Calculated properties

| crystal | space group | system | theory | computed band gap [eV] |
|---|---|---|---|---|
| As1 B4 P1 Sb2 | #160 | 1 + 1 superlattice | GGA-PBEsol | 0.4 |